Computed values

Pd6Ge2Si (P-62m), +3.6% biaxial strain in the (0001) plane, other dimensions held | PET-MAD-S 1.6 (machine-learned potential) | strain energy: 39.53 meV/atom | direction-averaged in-plane stress σip (positive for tension): 10.97 GPa
V2Te3 (No. 148), (0001) in-plane biaxial strain of +1% | PET-OMat-S (machine-learned potential) | strain energy: 1.131 meV/atom | direction-averaged in-plane stress σip (positive for tension): 0.725 GPa
Si5CGe4 (No. 44), (001) in-plane biaxial strain of +0.5% | GFN1-xTB (tight binding) | strain energy: 0.420 meV/atom | direction-averaged in-plane stress σip (positive for tension): 0.661 GPa
BaSnO3 (No. 74), uniaxially strained by -0.8% along [001] | PET-MAD-S 1.6+D3(BJ) (machine-learned potential) (remark: doubtful) | strain energy: 0.755 meV/atom | σ (uniaxial, tension positive): -2.137 GPa
SnGeSi2O8 (No. 5), uniaxially strained by +2% along [100] | SevenNet-l3i5 (machine-learned potential) | strain energy: 0.601 meV/atom | σ (uniaxial, tension positive): 0.602 GPa
TiNbO4 (No. 119), uniaxially strained by +1.5% along [001] | MACE-MPA-0 (machine-learned potential) | strain energy: 0.968 meV/atom | σ (uniaxial, tension positive): 1.663 GPa
V2WMoS8 (No. 25), (010) in-plane biaxial strain of -0.75% | PBE+D3(BJ) | strain energy: 1.710 meV/atom | direction-averaged in-plane stress σip (positive for tension): -1.935 GPa
ordered Si2.5Ge0.5C2 (No. 44), under uniaxial strain of -3% in the [010] direction, other dimensions fixed | PET-OMat-S (machine-learned potential) | strain energy: 12.51 meV/atom | σ (uniaxial, tension positive): -11.58 GPa
ZrTiCo2Si4 (No. 6), (100) in-plane biaxial strain of +2% | CHGNet 0.3.0 (machine-learned potential) | strain energy: 3.733 meV/atom | direction-averaged in-plane stress σip (positive for tension): 2.132 GPa
ordered Ge0.7Si0.3 (No. 160), (10-10) in-plane biaxial strain of +0.8% | PET-OMat-S (machine-learned potential) | strain energy: 1.357 meV/atom | direction-averaged in-plane stress σip (positive for tension): 1.176 GPa
L12 TaCo3 (No. 221), (110) in-plane biaxial strain of -1.5% | CHGNet 0.3.0 (machine-learned potential) | strain energy: 5.206 meV/atom | direction-averaged in-plane stress σip (positive for tension): -4.496 GPa
DyTaO4 (No. 13), under uniaxial strain of -3% in the [010] direction, other dimensions fixed | CHGNet 0.3.0 (machine-learned potential) (remark: not the ground state) | strain energy: 5.288 meV/atom | σ (uniaxial, tension positive): -4.855 GPa
HfSnSi2O8 (No. 3), +2% biaxial strain parallel to (010), zero out-of-plane strain | r2SCAN meta-GGA | strain energy: 10.78 meV/atom | direction-averaged in-plane stress σip (positive for tension): 8.189 GPa
AgCu5Cl6 (No. 156), uniaxially strained by +0.75% along [11-20] | DFT-LDA | strain energy: 0.070 meV/atom | σ (uniaxial, tension positive): 0.211 GPa
HfGeTi2O8 (No. 3), +2.4% biaxial strain parallel to (001), zero out-of-plane strain | r2SCAN meta-GGA (remark: doubtful) | strain energy: 18.78 meV/atom
Pd3PtSe4S4 (No. 2), (001) in-plane biaxial strain of -1.5% | DFT (PBEsol) (remark: doubtful) | strain energy: 2.171 meV/atom
AgPd (No. 156), (11-20) in-plane biaxial strain of -2.4% | EAM (force field) | strain energy: 9.668 meV/atom | direction-averaged in-plane stress σip (positive for tension): -3.899 GPa
PdAu3 (No. 12), (100) in-plane biaxial strain of +0.8% | DFT (PBE) (remark: doubtful) | strain energy: 0.931 meV/atom
ordered Cd0.75Zn0.25Se (No. 6), uniaxially strained by +1.6% along [100] | Stillinger-Weber (force field) | strain energy: 1.902 meV/atom | σ (uniaxial, tension positive): 1.435 GPa
GdCo3B2 (No. 191), uniaxially strained by +3% along [0001] | DFT (PBEsol) (remark: doubtful) | strain energy: 6.437 meV/atom
YVAs2 (No. 123), (001) in-plane biaxial strain of +3% | MACE-MPA-0 (machine-learned potential) | strain energy: 20.53 meV/atom | direction-averaged in-plane stress σip (positive for tension): 4.817 GPa
SiO2 (No. 5), under uniaxial strain of -3% in the [010] direction, other dimensions fixed | non-SCC DFTB (tight binding) | strain energy: 4.769 meV/atom | σ (uniaxial, tension positive): -3.123 GPa
Co4HfZrSi4 (No. 65), (001) in-plane biaxial strain of -1.5% | DFT (PBEsol) | strain energy: 8.281 meV/atom | direction-averaged in-plane stress σip (positive for tension): -6.806 GPa
CoCuSn2 (No. 164), (11-20) in-plane biaxial strain of -0.8% | PET-OMat-S (machine-learned potential) | strain energy: 0.939 meV/atom | direction-averaged in-plane stress σip (positive for tension): -1.053 GPa
Hg6S2Se3Te (No. 156), (0001) in-plane biaxial strain of -1% | PET-OMAD-S+D3(BJ) (machine-learned potential) | strain energy: 1.197 meV/atom | direction-averaged in-plane stress σip (positive for tension): -0.731 GPa
In2S3 (No. 166), uniaxially strained by -1% along [1-100] | PET-OMat-S+D3(BJ) (machine-learned potential) | strain energy: 0.652 meV/atom | σ (uniaxial, tension positive): -0.952 GPa
PtPd2NiGe4 (No. 6), (001) in-plane biaxial strain of -2.25% | PET-OMat-S (machine-learned potential) | strain energy: 8.621 meV/atom | direction-averaged in-plane stress σip (positive for tension): -3.837 GPa
Pb5SnS4Se2 (No. 1), (001) in-plane biaxial strain of +1% | DFT (PBEsol) | strain energy: 2.309 meV/atom | direction-averaged in-plane stress σip (positive for tension): 1.353 GPa
LaB2C2 (No. 127), (001) in-plane biaxial strain of -1% | PET-OMat-S (machine-learned potential) | strain energy: 3.844 meV/atom | direction-averaged in-plane stress σip (positive for tension): -5.532 GPa
In2TlGaTe4 (No. 23), (100) in-plane biaxial strain of -1.2% | DFT (PBEsol) | strain energy: 1.716 meV/atom | direction-averaged in-plane stress σip (positive for tension): -0.657 GPa
Ge3Si8C (No. 8), under uniaxial strain of -4.5% in the [100] direction, other dimensions fixed | PET-OMAD-S (machine-learned potential) | strain energy: 14.30 meV/atom | σ (uniaxial, tension positive): -5.176 GPa
KIr4O8 (No. 87), under uniaxial strain of +2% in the [001] direction, other dimensions fixed | DFT (PBE) (remark: doubtful) | strain energy: 5.821 meV/atom